Relaxed structures from a DFT study of Ba on Zn's site in Zn2SnO4 (P4122)

They can include metastable forms and reference structures, such as a clean host or a free molecule. Learned potentials proposed many of the starting structures, and made any amorphous part.

A periodic cell (BaO64Sn16Zn31), relaxed in r2SCAN with forces of up to 0.23 eV/Å left:
112
Lattice="6.133 6.133 -8.6148 6.133 -6.133 -8.6148 -6.133 6.133 -8.6148" pbc="T T T"
O 6.056 4.648 -23.728
Zn 4.534 6.157 -23.552
O 4.609 3.23 -21.647
Zn 6.15 4.788 -21.572
O 7.725 3.23 -21.488
Sn 3.07 4.675 -21.491
O 4.543 6.056 -21.519
O 6.2 4.582 -19.457
O 6.2 1.595 -19.379
Sn 7.574 3.083 -19.425
O 2.948 4.562 -19.441
O 3.002 1.598 -19.333
O 9.07 1.592 -19.287
O 2.918 7.725 -19.302
Zn 4.604 4.59 -18.304
O 7.554 0.089 -17.302
Sn 3.201 1.431 -17.266
O 1.722 2.945 -17.344
O 7.652 2.962 -17.34
O 1.571 6.189 -17.284
O 1.569 9.026 -17.304
O 4.71 0.088 -17.161
Ba 0.001 0.922 -17.228
Sn 9.065 1.433 -17.198
Zn 6.131 1.479 -17.231
O 4.575 6.203 -17.174
Sn 3.071 7.568 -17.238
O 4.611 2.962 -17.124
Zn 1.573 4.564 -16.169
Zn 7.655 4.591 -16.16
Zn 1.649 10.607 -16.113
O 3.191 1.591 -15.178
O 3.215 7.722 -15.164
Zn 4.799 0.005 -15.079
O 6.062 1.595 -15.084
O 9.259 1.599 -15.128
Sn -1.475 3.082 -15.075
O -0.068 4.558 -15.056
Zn 4.758 6.144 -15.075
Zn -1.369 6.152 -15.087
O -0.055 7.728 -15.135
Sn -1.429 9.232 -15.104
O 3.249 -1.565 -14.973
O 6.103 -1.566 -15.009
Sn 4.687 3.081 -15.04
O 3.199 4.567 -14.992
O 6.06 4.581 -15.007
O 9.298 -1.61 -14.927
O -0.189 1.553 -14.813
Zn 1.57 1.584 -13.954
Zn 1.563 7.7 -14.011
Zn 7.638 1.563 -13.925
O 4.568 -2.905 -13.01
O 4.586 -0.044 -12.967
O -1.614 3.223 -13.012
O 4.536 3.23 -12.975
O -1.574 6.067 -13.017
O 4.544 6.076 -12.98
Sn 3.09 -1.418 -12.918
Zn 6.145 -1.381 -12.916
O 1.586 -0.056 -12.869
Sn 3.038 4.716 -12.932
Zn -0.017 4.75 -12.934
Zn 6.113 4.787 -12.89
O 1.542 6.088 -12.882
O 7.741 -2.912 -12.837
O 7.704 -0.067 -12.831
O 1.561 3.228 -12.837
O 7.653 3.229 -12.816
Zn -1.51 7.696 -11.922
Zn -1.569 1.59 -11.848
Zn 4.569 1.567 -11.836
O 2.931 -1.565 -10.856
O -3.167 4.522 -10.921
O 2.879 4.567 -10.876
Sn 7.603 -3.053 -10.775
O 6.197 -1.577 -10.793
Zn 1.371 0.011 -10.774
Zn 7.496 0.018 -10.76
Sn 1.408 3.075 -10.769
O 0.027 4.565 -10.84
Zn 1.329 6.138 -10.77
O 0.047 1.571 -10.717
O 2.916 1.589 -10.686
O 6.186 1.596 -10.712
Sn 7.56 3.1 -10.744
O 6.204 4.647 -10.736
Zn 4.556 -1.567 -9.68
Zn 4.479 4.473 -9.736
Zn -1.582 4.612 -9.672
O -4.06 5.892 -8.803
O 1.554 0.071 -8.674
O 1.581 2.943 -8.703
O 4.559 0.057 -8.564
Zn -0.002 1.399 -8.617
Sn 3.059 1.435 -8.612
Zn 6.133 1.363 -8.616
O 4.41 -3.187 -8.507
O -1.584 2.943 -8.529
O 4.561 2.892 -8.544
O 4.059 5.893 -8.433
Zn 1.578 4.612 -7.561
O -0.051 1.572 -6.518
O 3.211 1.592 -6.548
Sn -1.412 3.078 -6.461
O 3.178 -1.57 -6.406
Zn 1.565 1.589 -5.387
Sn 3.057 -1.455 -4.355
O 1.584 -0.076 -4.329
Zn -1.575 1.583 -3.28
O 0.182 1.55 -2.417
Zn 1.593 0.021 -2.296

A periodic cell (BaO64Sn16Zn31, charge +2), relaxed in r2SCAN with forces of up to 0.24 eV/Å left:
112
Lattice="6.133 6.133 -8.6148 6.133 -6.133 -8.6148 -6.133 6.133 -8.6148" pbc="T T T"
Zn 4.518 6.222 -23.489
O 4.553 3.181 -21.577
O 7.725 3.236 -21.495
Zn 6.144 4.828 -21.535
O 4.534 6.055 -21.505
Sn 3.058 4.645 -21.443
O 6.192 4.637 -19.484
O 9.006 1.671 -19.395
Sn 7.516 3.113 -19.414
O 2.906 4.533 -19.394
O 2.903 1.553 -19.324
O 6.167 1.584 -19.3
O 2.968 7.768 -19.308
Zn 4.615 4.758 -18.357
Sn 3.368 1.816 -17.377
O 7.814 0.127 -17.298
Sn 9.256 1.604 -17.326
O 1.67 2.918 -17.311
O 7.703 2.986 -17.348
O 1.602 6.223 -17.295
Sn 3.091 7.607 -17.252
O 1.59 9.097 -17.323
O 4.489 0.155 -17.224
Zn 6.263 1.381 -17.183
O 4.782 3.158 -17.138
O 4.588 6.269 -17.122
Ba 0.789 -0.056 -16.85
Zn 1.626 4.608 -16.163
Zn 1.609 9.588 -15.404
O 3.216 1.649 -15.286
O 9.365 1.606 -15.237
Sn -1.318 3.065 -15.169
O 3.06 7.928 -15.176
O 6.078 -1.478 -15.076
Zn 4.703 0.055 -15.113
O 6.096 1.574 -15.144
Zn -1.318 6.122 -15.09
Zn 4.842 6.139 -15.073
O 0.013 7.758 -15.095
O 3.186 -1.527 -14.984
O -0.08 1.468 -15.005
Sn 4.781 3.11 -15.039
O 0.032 4.57 -15.025
O 3.267 4.583 -14.99
O 6.146 4.59 -15.006
Sn -1.472 9.189 -15.033
O 9.303 -1.62 -14.887
O 0.002 10.604 -14.942
Zn 1.593 1.609 -13.957
Zn 7.731 1.556 -14.01
Zn 1.537 7.578 -13.831
O -1.532 3.194 -13.056
O 4.581 -2.874 -13.02
Zn 6.163 -1.319 -12.968
O 4.587 -0.004 -13.013
O 4.602 3.22 -12.986
O -1.525 6.052 -13.005
O 4.581 6.087 -13.004
Sn 3.11 -1.388 -12.89
O 1.604 -0.024 -12.878
O 7.74 -0.041 -12.851
O 7.74 3.213 -12.852
Zn 0.011 4.701 -12.91
Sn 3.097 4.696 -12.923
Zn 6.157 4.755 -12.941
O 7.681 -2.913 -12.801
O 1.614 3.213 -12.824
O 1.571 6.015 -12.799
Zn -1.517 1.6 -11.857
Zn -1.519 7.652 -11.891
Zn 4.594 1.558 -11.832
O 2.902 -1.527 -10.853
O 2.952 4.539 -10.865
O -3.224 4.668 -10.888
O 6.16 -1.485 -10.832
Zn 1.408 0.041 -10.769
Zn 7.519 0.041 -10.776
Sn 7.613 3.105 -10.788
O 0.079 4.587 -10.798
O 6.283 4.651 -10.761
Sn 7.442 -3.027 -10.721
O 0.076 1.591 -10.703
O 2.956 1.599 -10.668
O 6.219 1.628 -10.721
Sn 1.451 3.083 -10.747
Zn 1.408 6.152 -10.736
Zn 4.566 4.285 -9.832
Zn 4.546 -1.492 -9.702
Zn -1.557 4.622 -9.717
O 4.683 6.549 -9.228
O 1.556 0.087 -8.661
O 1.619 2.96 -8.679
O 4.529 -3.059 -8.557
Sn 3.072 1.419 -8.593
Zn 6.138 1.358 -8.635
Zn 0.027 1.451 -8.609
O 4.588 0.069 -8.53
O 4.606 2.824 -8.495
O -1.576 2.991 -8.535
O 4.479 5.491 -8.191
Zn 1.625 -1.532 -7.544
Zn 1.618 4.638 -7.548
O -0.081 1.615 -6.515
O 3.217 1.566 -6.523
Sn -1.403 3.142 -6.468
O 3.286 -1.596 -6.426
Zn 1.558 1.64 -5.418
O 1.617 -0.095 -4.48
Sn 3.12 -1.474 -4.392
Zn -1.571 1.586 -3.252
Zn 1.437 0.147 -2.582
O 0.122 1.53 -2.273

A periodic cell (BaO64Sn16Zn31, charge +4), relaxed in r2SCAN with forces of up to 0.37 eV/Å left:
112
Lattice="6.133 6.133 -8.6148 6.133 -6.133 -8.6148 -6.133 6.133 -8.6148" pbc="T T T"
O 6.096 4.559 -23.587
Zn 4.589 6.293 -23.393
O 4.539 3.219 -21.624
O 7.713 3.209 -21.463
Sn 3.031 4.663 -21.457
Zn 6.127 4.78 -21.525
O 4.53 6.067 -21.465
O 6.203 4.617 -19.493
O 2.905 1.587 -19.375
Sn 7.534 3.088 -19.378
O 2.886 4.535 -19.411
O 6.172 1.579 -19.284
O 9.075 1.614 -19.295
O 2.955 7.754 -19.325
Zn 4.612 4.789 -18.394
Sn 3.416 1.883 -17.459
O 1.562 9.09 -17.354
O 7.824 0.1 -17.27
O 1.691 2.94 -17.316
O 7.691 2.989 -17.309
O 1.566 6.231 -17.316
Sn 3.078 7.606 -17.27
O 4.458 0.168 -17.234
Zn 6.252 1.343 -17.169
Sn 9.207 1.615 -17.242
O 4.819 3.207 -17.143
O 4.577 6.276 -17.14
O 10.828 0.299 -16.843
Ba 1.145 0.026 -16.603
Zn 1.613 4.613 -16.174
Zn 1.534 9.516 -15.421
O 3.216 1.666 -15.321
O 9.371 1.645 -15.162
O 3.051 7.898 -15.19
O 6.041 -1.48 -15.078
Zn 4.685 0.064 -15.122
O 6.084 1.578 -15.148
Sn -1.3 3.098 -15.134
Zn -1.319 6.163 -15.086
Zn 4.801 6.157 -15.082
O 0.029 7.844 -15.134
Sn -1.488 9.244 -15.082
O 3.116 -1.561 -14.992
O 9.365 -1.486 -14.96
Sn 4.765 3.113 -15.04
O 0.031 4.618 -15.021
O 3.257 4.599 -15.008
O 6.131 4.606 -14.986
O -0.037 1.528 -14.89
Zn 7.705 1.556 -14.006
Zn 1.65 1.633 -13.875
Zn 1.539 7.577 -13.834
O 4.565 -2.903 -13.026
Zn 6.132 -1.336 -12.971
O 4.558 -0.028 -13.045
O -1.531 3.245 -13.024
O 4.565 3.215 -12.985
Sn 3.074 4.719 -12.953
Zn 6.17 4.753 -12.986
O -1.521 6.095 -13.028
O 4.576 6.091 -13.008
Sn 3.094 -1.419 -12.89
O 1.588 -0.051 -12.88
O 7.703 -0.045 -12.862
O 7.756 3.223 -12.888
Zn 0 4.73 -12.888
O 7.658 -2.911 -12.82
O 1.59 3.244 -12.821
O 1.554 6.037 -12.785
Zn 4.589 1.514 -11.877
Zn -1.499 7.689 -11.918
Zn -1.523 1.632 -11.845
O 2.912 4.55 -10.89
O 6.251 4.594 -10.948
O -3.259 4.692 -10.885
O 2.903 -1.558 -10.844
O 6.139 -1.512 -10.835
Zn 1.397 0.03 -10.778
Zn 7.499 0.023 -10.788
Sn 7.63 3.089 -10.825
O 0.065 4.603 -10.789
Sn 7.42 -3.057 -10.724
O 0.073 1.581 -10.703
O 2.954 1.617 -10.68
O 6.2 1.634 -10.749
Sn 1.42 3.087 -10.747
Zn 1.413 6.15 -10.719
Zn 4.568 3.973 -10.164
Zn 4.543 -1.535 -9.686
Zn -1.582 4.635 -9.731
O 5.073 5.277 -8.799
O 1.537 0.069 -8.675
Zn 6.125 1.361 -8.672
O 1.608 2.952 -8.676
Sn 3.049 1.397 -8.611
Zn 0.009 1.456 -8.613
O 4.613 2.807 -8.555
O -1.603 3 -8.554
O 4.559 -3.132 -8.543
O 4.59 0.058 -8.537
Zn 1.612 -1.52 -7.52
Zn 1.569 4.61 -7.533
O -0.099 1.619 -6.539
O 3.212 1.616 -6.549
Sn -1.436 3.134 -6.486
O 3.296 -1.562 -6.433
Zn 1.534 1.64 -5.438
O 1.607 -0.056 -4.456
Sn 3.114 -1.425 -4.395
Zn -1.539 1.569 -3.237
Zn 1.405 0.135 -2.531
O 0.086 1.484 -2.131

A periodic cell (BaO64Sn16Zn31, charge +1, atomic moments summing to 0.9 μB), relaxed in r2SCAN with forces of up to 0.23 eV/Å left:
112
Lattice="6.133 6.133 -8.6148 6.133 -6.133 -8.6148 -6.133 6.133 -8.6148" pbc="T T T"
O 6.047 4.666 -23.755
Zn 4.517 6.176 -23.499
O 4.609 3.228 -21.644
Zn 6.151 4.789 -21.573
O 7.72 3.232 -21.493
Sn 3.065 4.655 -21.474
O 4.54 6.045 -21.493
O 6.193 4.583 -19.459
O 6.189 1.582 -19.367
Sn 7.552 3.08 -19.434
O 2.934 4.543 -19.421
O 2.988 1.596 -19.32
O 9.047 1.589 -19.287
O 2.919 7.732 -19.295
Zn 4.603 4.612 -18.309
O 7.557 0.096 -17.282
Sn 3.2 1.494 -17.258
O 1.664 2.903 -17.325
O 7.62 2.959 -17.336
O 1.573 6.188 -17.284
O 1.573 9.033 -17.302
O 4.706 0.096 -17.182
Zn 6.131 1.483 -17.231
Sn 9.063 1.494 -17.205
O 4.578 6.208 -17.17
Sn 3.073 7.565 -17.233
O 4.642 2.959 -17.127
Zn 1.575 4.562 -16.175
Zn 1.67 10.56 -16.063
O 3.215 1.588 -15.176
O 3.214 7.723 -15.161
Zn 4.793 0.006 -15.055
O 6.072 1.584 -15.097
O 9.273 1.596 -15.143
Sn -1.438 3.075 -15.09
O -0.057 4.564 -15.058
Zn 4.762 6.144 -15.077
Zn -1.367 6.155 -15.088
O -0.057 7.738 -15.141
Sn -1.435 9.237 -15.099
O 3.264 -1.561 -14.958
O 6.095 -1.563 -15.006
Sn 4.709 3.08 -15.028
O 3.208 4.552 -15.005
O 6.068 4.584 -15.003
O 9.304 -1.587 -14.927
O -0.172 1.526 -14.853
Zn 1.577 1.573 -13.957
Zn 1.56 7.698 -14.017
Zn 7.647 1.558 -13.923
O 4.571 -2.912 -13
O 4.589 -0.045 -12.955
O -1.603 3.206 -13.023
O 4.543 3.232 -12.97
O -1.581 6.062 -13.02
O 4.54 6.069 -12.98
Sn 3.099 -1.423 -12.9
Zn 6.148 -1.38 -12.911
O 1.589 -0.063 -12.868
Sn 3.03 4.709 -12.948
Zn -0.019 4.75 -12.939
Zn 6.112 4.79 -12.888
O 1.54 6.087 -12.893
O 7.73 -2.926 -12.827
O 7.711 -0.071 -12.829
O 1.559 3.22 -12.848
O 7.653 3.228 -12.817
Zn -1.519 7.691 -11.925
Zn 4.551 7.705 -11.892
Zn -1.57 1.588 -11.836
Zn 4.571 1.566 -11.829
O -3.173 4.546 -10.921
O 2.866 4.571 -10.89
Sn 7.566 -3.057 -10.761
O 2.92 -1.581 -10.844
O 6.185 -1.569 -10.792
Zn 1.367 0.01 -10.771
Zn 7.495 0.021 -10.76
Sn 1.407 3.07 -10.78
O 0.034 4.57 -10.844
Zn 1.337 6.138 -10.794
O 0.046 1.571 -10.713
O 2.915 1.59 -10.686
O 6.188 1.605 -10.706
Sn 7.565 3.104 -10.748
O 6.216 4.665 -10.707
Zn 4.46 4.426 -9.784
Zn 4.553 -1.57 -9.674
Zn -1.566 4.59 -9.692
O 1.551 0.075 -8.677
O 1.585 2.953 -8.709
O -3.992 5.895 -8.74
Ba 6.129 -5.373 -8.615
O 4.557 0.056 -8.564
Zn -0.001 1.407 -8.616
Sn 3.057 1.433 -8.614
Zn 6.132 1.361 -8.615
O 4.465 -3.23 -8.526
O 4.558 2.9 -8.545
O -1.587 2.952 -8.524
O 3.988 5.895 -8.494
Zn 1.523 -1.521 -7.54
Zn 1.565 4.592 -7.54
O 3.212 1.6 -6.553
O -0.05 1.572 -6.52
Sn -1.41 3.071 -6.452
O 3.194 -1.591 -6.428
Zn 1.568 1.588 -5.398
Sn 3.063 -1.478 -4.376
O 1.59 -0.087 -4.356
Zn 1.612 0.041 -2.35
O 0.167 1.525 -2.381

A periodic cell (BaO64Sn16Zn31, charge +3, atomic moments summing to 0.9 μB), relaxed in r2SCAN with forces of up to 0.29 eV/Å left:
112
Lattice="6.133 6.133 -8.6148 6.133 -6.133 -8.6148 -6.133 6.133 -8.6148" pbc="T T T"
Zn 4.568 6.204 -23.454
O 4.532 3.189 -21.57
O 7.717 3.22 -21.499
Zn 6.137 4.828 -21.52
O 4.533 6.065 -21.482
Sn 3.043 4.663 -21.438
O 6.183 4.635 -19.488
O 9.02 1.659 -19.363
Sn 7.505 3.11 -19.419
O 2.886 4.531 -19.393
O 2.882 1.566 -19.346
O 6.167 1.575 -19.302
O 2.955 7.769 -19.307
Zn 4.603 4.763 -18.361
O 10.981 0.557 -17.646
Sn 3.353 1.84 -17.409
O 7.834 0.128 -17.288
Sn 9.203 1.655 -17.298
O 1.654 2.932 -17.321
O 7.668 3.011 -17.344
O 1.59 6.227 -17.298
Sn 3.085 7.605 -17.256
O 1.58 9.11 -17.311
O 4.46 0.157 -17.235
Zn 6.241 1.362 -17.193
O 4.777 3.161 -17.147
O 4.58 6.268 -17.124
Ba 1.023 -0.188 -16.76
Zn 1.625 4.611 -16.171
O 3.211 1.656 -15.308
Zn 1.57 9.478 -15.339
O 6.1 1.576 -15.16
O 9.397 1.575 -15.233
Sn -1.291 3.046 -15.166
O 3.058 7.906 -15.171
O 6.062 -1.47 -15.085
Zn 4.698 0.065 -15.122
Zn -1.314 6.106 -15.094
Zn 4.822 6.147 -15.075
O 0.027 7.779 -15.09
O 3.135 -1.541 -15
O -0.064 1.425 -15.041
Sn 4.787 3.115 -15.042
O 0.038 4.561 -15.024
O 3.26 4.576 -14.993
O 6.136 4.601 -15.002
Sn -1.485 9.181 -15.011
O 9.352 -1.55 -14.913
O -0.023 10.621 -14.945
Zn 1.594 1.616 -13.96
Zn 7.727 1.556 -14.015
Zn 1.549 7.542 -13.804
O -1.519 3.186 -13.057
O 4.564 -2.871 -13.032
Zn 6.151 -1.313 -12.974
O 4.573 -0.003 -13.035
O 4.61 3.214 -12.983
Zn 6.167 4.76 -12.956
O -1.517 6.054 -13.018
O 4.578 6.081 -13.003
Sn 3.096 -1.385 -12.902
O 1.592 -0.022 -12.883
O 7.724 -0.033 -12.855
O 7.741 3.213 -12.862
Zn 0.012 4.695 -12.901
Sn 3.104 4.683 -12.926
O 7.67 -2.899 -12.819
O 1.616 3.205 -12.821
O 1.574 5.995 -12.774
Zn -1.527 7.646 -11.891
Zn 4.592 1.544 -11.844
Zn -1.516 1.61 -11.836
O 2.894 -1.538 -10.86
O 2.974 4.536 -10.859
O -3.229 4.668 -10.894
O 6.145 -1.481 -10.842
Zn 1.403 0.037 -10.766
Zn 7.503 0.043 -10.777
Sn 7.619 3.108 -10.795
O 0.089 4.588 -10.787
Sn 7.412 -3.033 -10.729
O 0.08 1.59 -10.693
O 2.965 1.605 -10.661
O 6.208 1.647 -10.717
Sn 1.453 3.082 -10.741
O 6.294 4.664 -10.745
Zn 1.415 6.146 -10.724
Zn 4.601 4.172 -9.908
Zn 4.539 -1.478 -9.709
Zn -1.559 4.623 -9.729
O 1.552 0.086 -8.661
O 1.623 2.97 -8.67
O 4.522 -3.055 -8.559
Zn 0.018 1.446 -8.607
Sn 3.059 1.419 -8.588
Zn 6.142 1.365 -8.639
O 4.59 0.083 -8.527
O 4.601 2.85 -8.485
O -1.589 2.995 -8.544
O 4.582 5.525 -8.338
Zn 1.612 -1.511 -7.526
Zn 1.605 4.637 -7.537
O -0.096 1.623 -6.52
O 3.21 1.578 -6.524
Sn -1.419 3.15 -6.481
O 3.294 -1.616 -6.432
Zn 1.538 1.638 -5.425
O 1.622 -0.088 -4.476
Sn 3.125 -1.471 -4.399
Zn -1.586 1.587 -3.279
Zn 1.422 0.158 -2.573
O 0.096 1.534 -2.303

A periodic cell (BaO64Sn16Zn31), relaxed in r2SCAN with forces of up to 0.19 eV/Å left:
112
Lattice="6.133 6.133 -8.6148 6.133 -6.133 -8.6148 -6.133 6.133 -8.6148" pbc="T T T"
O 6.073 4.58 -23.636
O 4.557 3.203 -21.633
O 4.575 6.074 -21.594
Zn 6.091 4.641 -21.489
Sn 3.066 4.705 -21.533
O 7.733 3.103 -21.429
O 2.926 4.571 -19.47
O 2.936 1.582 -19.359
Sn 7.555 3.044 -19.373
O 6.159 4.518 -19.383
O 9.049 1.545 -19.31
O 6.178 1.552 -19.335
O 2.932 7.718 -19.3
Zn 4.555 4.591 -18.296
O 7.685 0.044 -17.289
O 1.604 0.081 -17.269
Sn 3.147 1.437 -17.322
Sn 9.175 1.422 -17.251
O 1.622 2.92 -17.321
O 7.677 2.909 -17.319
O 1.575 6.2 -17.286
O 1.584 9.066 -17.319
O 4.607 0.034 -17.239
O 10.649 0.029 -17.235
Zn 6.144 1.365 -17.229
O 4.605 2.963 -17.197
O 4.57 6.209 -17.176
Zn 0.007 7.513 -17.235
Sn 3.071 7.578 -17.23
Zn 1.56 4.581 -16.162
Zn 7.672 4.56 -16.196
O -0.375 1.53 -15.39
O 3.486 1.521 -15.326
O 9.23 1.598 -15.19
O 3.218 7.704 -15.166
Zn 4.807 -0.001 -15.094
Zn 10.765 -0.044 -15.127
O 6.131 1.585 -15.137
Sn 4.764 3.093 -15.115
O -0.079 4.522 -15.051
Zn -1.357 6.133 -15.09
Zn 4.754 6.155 -15.079
O -0.053 7.697 -15.144
Sn -1.423 9.199 -15.089
O 3.196 -1.596 -14.951
O 6.076 -1.561 -15.014
O 9.336 -1.58 -14.99
O 3.198 4.527 -14.982
O 6.088 4.612 -15.023
Ba 1.509 1.51 -14
Zn 7.682 1.569 -13.98
Zn 1.566 7.686 -14.02
O -1.597 3.195 -13.057
O 4.61 -2.967 -13.007
O 4.526 -0.08 -12.957
O 4.527 3.193 -13.027
O -1.561 6.069 -12.999
O 4.607 6.095 -12.982
Sn 3.106 -1.559 -12.851
Zn 6.137 -1.362 -12.921
O 7.7 -0.055 -12.862
Zn 0 4.803 -12.915
Sn 3.098 4.762 -12.893
Zn 6.147 4.761 -12.924
O 1.588 6.127 -12.874
O 7.721 -2.92 -12.843
O 7.701 3.222 -12.836
O 1.526 3.484 -12.678
O 1.534 -0.371 -12.611
Zn -1.532 7.685 -11.871
Zn -1.561 1.572 -11.845
Zn 4.581 1.557 -11.84
Zn 4.57 7.685 -11.819
O -3.204 4.557 -10.864
Sn 7.574 -3.055 -10.775
O 2.968 -1.673 -10.792
O 6.204 -1.556 -10.826
Zn 7.519 0.007 -10.768
Sn 7.572 3.071 -10.773
O 0.038 4.61 -10.772
O 2.961 4.607 -10.811
O 6.206 4.573 -10.828
Zn 1.368 6.15 -10.784
O 6.211 -4.567 -10.723
Zn 1.343 -0.045 -10.682
O 0.08 1.601 -10.733
O 2.921 1.619 -10.687
O 6.2 1.57 -10.717
Sn 1.436 3.143 -10.684
Zn 4.589 -1.549 -9.693
Zn -1.572 4.559 -9.698
Zn 4.588 4.558 -9.704
Zn 6.087 -4.788 -8.705
O 1.569 0.073 -8.666
O 1.585 2.929 -8.653
O 4.46 -3.169 -8.597
O 4.576 0.068 -8.568
Zn -0.002 1.392 -8.618
Sn 3.079 1.44 -8.62
O -1.574 2.928 -8.53
O 4.571 2.923 -8.535
Zn -4.563 4.572 -7.54
Zn 1.558 4.592 -7.531
O 3.219 1.584 -6.551
Sn 4.572 -3.029 -6.54
O -0.048 1.577 -6.525
Sn -1.429 3.067 -6.467
O 3.16 -1.524 -6.395
Zn 1.568 1.564 -5.393
Sn 3.067 -1.432 -4.316
O 1.578 -0.049 -4.255
Zn 1.398 -0.006 -2.157

A periodic cell (BaO64Sn16Zn31, charge +2), relaxed in r2SCAN with forces of up to 0.24 eV/Å left:
112
Lattice="6.133 6.133 -8.6148 6.133 -6.133 -8.6148 -6.133 6.133 -8.6148" pbc="T T T"
O 6.075 4.582 -23.616
O 4.577 3.211 -21.626
O 4.592 6.071 -21.611
Zn 6.092 4.601 -21.493
Sn 3.065 4.711 -21.528
O 7.73 3.104 -21.427
O 2.931 4.57 -19.468
O 2.938 1.577 -19.355
Sn 7.56 3.043 -19.362
O 6.165 4.523 -19.395
O 6.182 1.546 -19.322
O 9.05 1.55 -19.311
O 2.932 7.714 -19.302
Zn 4.561 4.593 -18.297
O 1.592 0.082 -17.266
Sn 3.137 1.435 -17.316
Sn 9.168 1.428 -17.254
O 1.606 2.911 -17.313
O 7.678 2.918 -17.31
O 1.57 6.198 -17.292
O 1.581 9.064 -17.319
O 4.612 0.037 -17.231
O 10.646 0.033 -17.232
Zn 6.146 1.38 -17.227
O 4.609 2.952 -17.196
O 4.573 6.206 -17.172
Zn 0.007 7.517 -17.238
Sn 3.07 7.575 -17.23
Zn 1.559 4.588 -16.164
Zn 7.666 4.574 -16.182
O -0.395 1.51 -15.417
O 3.483 1.513 -15.315
O 6.133 1.581 -15.155
O 9.235 1.597 -15.194
O 3.221 7.705 -15.164
Zn 10.742 -0.05 -15.127
Zn 4.796 -0.007 -15.094
Sn 4.757 3.095 -15.112
Zn -1.36 6.134 -15.097
Zn 4.753 6.157 -15.083
O -0.05 7.693 -15.147
Sn -1.422 9.192 -15.097
O 3.198 -1.595 -14.953
O 6.077 -1.552 -15.008
O 9.346 -1.571 -14.988
O -0.075 4.516 -15.04
O 3.193 4.527 -14.977
O 6.085 4.61 -15.013
Ba 1.482 1.524 -14.001
Zn 7.679 1.572 -13.982
Zn 1.569 7.684 -14.029
O -1.586 3.19 -13.057
O 4.618 -2.97 -13.007
O 4.52 -0.074 -12.961
O 4.524 3.201 -13.022
O -1.541 6.058 -12.991
O 4.607 6.098 -12.985
Sn 3.12 -1.566 -12.863
Zn 6.138 -1.362 -12.921
O 7.7 -0.05 -12.86
Zn -0.004 4.787 -12.911
Sn 3.1 4.767 -12.894
Zn 6.15 4.759 -12.923
O 1.574 6.13 -12.865
O 7.729 -2.919 -12.843
O 7.702 3.223 -12.838
O 1.508 3.504 -12.679
O 1.509 -0.399 -12.616
Zn -1.533 7.678 -11.862
Zn -1.562 1.563 -11.837
Zn 4.585 1.56 -11.839
Zn 4.573 7.685 -11.823
O -3.205 4.558 -10.862
Sn 7.581 -3.057 -10.773
O 2.962 -1.658 -10.801
O 6.207 -1.561 -10.834
Zn 7.522 0.007 -10.766
Sn 7.57 3.066 -10.773
O 0.035 4.619 -10.782
O 2.955 4.616 -10.81
O 6.205 4.575 -10.834
Zn 1.385 6.151 -10.781
O 6.209 -4.573 -10.716
Zn 1.373 -0.039 -10.682
O 0.088 1.598 -10.736
O 2.911 1.61 -10.697
O 6.196 1.566 -10.717
Sn 1.436 3.145 -10.677
Zn 4.594 -1.543 -9.7
Zn -1.577 4.56 -9.696
Zn 4.595 4.562 -9.71
Zn 6.082 -4.765 -8.721
O 1.565 0.075 -8.676
O 1.588 2.932 -8.65
O 1.548 6.178 -8.68
O 4.467 -3.172 -8.598
O 4.574 0.068 -8.568
Zn -0.006 1.399 -8.618
Sn 3.081 1.441 -8.617
O -1.569 2.927 -8.535
O 4.569 2.928 -8.541
Zn -4.564 4.566 -7.54
Zn 1.556 4.594 -7.524
Sn 4.565 -3.019 -6.539
O -0.042 1.577 -6.531
O 3.223 1.579 -6.545
Sn -1.424 3.068 -6.47
O 3.16 -1.516 -6.39
Zn 1.565 1.563 -5.394
Sn 3.069 -1.44 -4.313
O 1.584 -0.048 -4.249
Zn 1.408 -0.012 -2.154
